{"formula": "monoclinic HfO2", "sg": "P21/c", "case": "C on O's site next to Si on Hf's site, charge +3, spin 1/2, on the O site with 3 Hf at a mean 2.08 Å, about C1 symmetry, nucleus: Hf with 6 O at 2.02 to 2.23 Å and 1 C at 2.71 Å, 2.71 Å from the atom with the most spin", "xc": "PBEsol on HSE06 geometries", "remark": "the isotropic part lacks core polarization", "¹⁷⁷Hf Fermi contact hyperfine interaction [MHz]": -5.25, "axial hyperfine constant b of hafnium-177 with A∥ = a + 2b [MHz]": 5.00}
{"formula": "HfSiO4", "sg": "I41/amd", "case": "vacancy of Hf, charge -1, spin 1/2, about C1 symmetry, nucleus: Hf with 8 O at 2.09 to 2.28 Å, 4.23 Å from the atom with the most spin", "xc": "PBEsol on HSE06 geometries", "remark": "this charge is never the stable one; the isotropic part lacks core polarization", "¹⁷⁷Hf Fermi contact hyperfine interaction [MHz]": -1.20, "axial hyperfine constant b of hafnium-177 with A∥ = a + 2b [MHz]": 0.16}
{"formula": "HfZrO4", "sg": "Pc", "case": "N on O's site, polar orthorhombic phase, Hf and Zr in alternate (001) planes, charge 0, spin 1/2, on the O site with 2 Hf and 1 Zr at a mean 2.11 Å, about C1 symmetry, nucleus: Hf with 6 O at 2.04 to 2.24 Å and 1 N at 2.18 Å, 2.18 Å from the atom with the most spin", "xc": "PBEsol on HSE06 geometries", "remark": "this charge is never the stable one; the isotropic part lacks core polarization", "¹⁷⁷Hf Fermi contact hyperfine interaction [MHz]": -15.5, "axial hyperfine constant b of hafnium-177 with A∥ = a + 2b [MHz]": -0.53}